Computed values

Q: What does optB88-vdW//r²SCAN+rVV10 give for the reaction Ru(EtCp)2 → C14H17Ru* + H* (by C-H scission; Ru(EtCp)2 = bis(ethylcyclopentadienyl)ruthenium) at a full inhibitor layer of ethanol (bound by EtOH → C2H5O* + ½ H2; 5.7 per nm²), less one molecule per cell, on bare Ru(0001) surface (1.57 nm² supercell) (remark: not checked against measurements; an unconfirmed saddle; the inhibitors move aside, over an unknown barrier)?
A: The ΔE‡ relative to the separated reactants is 0.35 eV, the E$_{a}$ from the adsorbed state is 1.22 eV and the ΔE‡ shift of the TS level by the inhibitor (inhibited − uninhibited, best site on each) is 2.02 eV.

Task: estimate the r²SCAN+rVV10//rev-vdW-DF2 result for the reaction 2 CoCp(CO)2(g) + 1/2 Si2Cl6(g) + 5/2 H2(g) → Co2Si(s) + 2 CpH(g) + 4 CO(g) + 3 HCl(g) (remark: this method missed its lab check, putting depositions too far uphill).
Answer: reaction energy (electronic) 4.59 eV, ΔG$_{rxn}$ (200 °C, each gas at 1 bar) 1.57 eV, ΔG$_{rxn}$ (300 °C, each gas at 1 bar) 0.97 eV and ΔG$_{rxn}$ (400 °C, each gas at 1 bar) 0.38 eV

Q: What does PBEsol on HSE06 geometries give for interstitial H paired with an In vacancy in InGaZnO$_{4}$ (space group No. 10) (Ga and Zn ordered in rows, charge -1, spin 1/2, on the In site with 6 O at a mean 2.19 Å, about Cs symmetry, nucleus: Ga with 5 O at 1.87 to 2.17 Å, 4.8 Å from the atom with the most spin, mean of 2 alike) (remark: the isotropic part lacks core polarization)?
A: The ⁶⁹Ga isotropic hyperfine coupling is -10.3 MHz and the anisotropic part (A∥ − a$_{iso}$)/2 of the ⁶⁹Ga hyperfine interaction is 0.43 MHz.

Q: What does optB88-vdW//rev-vdW-DF2 give for the (110) surface of HfSi (space group Pnma) (outer planes as cut: Hf/Hf/Si/Si at depths of 0.0/0.5/0.9/1.2 Å, axes: 6.9 × 3.8 × 5.2 Å) (remark: not checked against measurements)?
A: The work function φ is 3.5 eV.

Q: What does transition-state theory on r²SCAN+rVV10 give for the reaction RuO4 → RuO4* (in which the surface's Si-N bond parts) at a full inhibitor layer of hexafluoroacetylacetone (enol) (bound by Hhfac + NH2* → C5HO2F6* + NH3; 1.7 per nm²), less one molecule per cell, on amorphous Si3N4 with 4.3 NH2 and 4.3 NH per nm² (1.16 nm² cell, gas at 10 Pa) (remark: not checked against measurements; a structure isn't fully relaxed; from a constrained structure, not a true saddle; its edge-sharing tetrahedra may be unusually reactive; one patch of a glass that a learned potential made; the final products' energy is unknown; the slab has a lower form; with estimated vibrations)?
A: The base-10 logarithm of the per-site net rate in s⁻¹ at 150 °C, assuming no competing reactions is -29.6, the base-10 logarithm of the per-site net rate in s⁻¹ at 250 °C, assuming no competing reactions is -23.8 and the base-10 logarithm of the per-site net rate in s⁻¹ at 350 °C, assuming no competing reactions is -19.8.

Task: estimate the ωB97M-V//ωB97X-D3(BJ) result for the gas-phase dissociative electron attachment e⁻ + MoH2Cl3 → MoHCl3 + H⁻ (remark: not checked against measurements).
Answer: thermodynamic threshold energy at 0 K 1.11 eV

Task: estimate the CCSD(T)//ωB97X-D3(BJ) result for the gas-phase ion-pair formation e⁻ + AuMe(N2) → Au(N2)⁻ + CH3⁺ + e⁻ (remark: not checked against measurements).
Answer: thermodynamic threshold energy at 0 K 10.70 eV

Task: estimate the HSE06 result for interstitial H paired with an O vacancy in quartz (SiO$_{2}$) (space group No. 154) (most favourable atomic arrangement for each defect charge) (remark: not checked against measurements).
Answer: formation energy relative to the unstrained crystal at -1.5% hydrostatic volume strain, charge +1, Fermi energy at the valence band edge -26 meV, formation energy relative to the unstrained crystal at +1.5% hydrostatic volume strain, charge +1, Fermi energy at the valence band edge 33 meV, formation energy at -2% (001) biaxial strain relative to the unstrained crystal, charge state +1, Fermi level at the valence band maximum -60 meV, formation energy at +2% (001) biaxial strain relative to the unstrained crystal, charge state +1, Fermi level at the valence band maximum 82 meV, change in defect formation energy at -1% strain under uniaxial stress along [100] for charge state +1, most favorable orientation, Fermi level at the VBM -46 meV and change in defect formation energy at +1% strain under uniaxial stress along [100] for charge state +1, most favorable orientation, Fermi level at the VBM 3 meV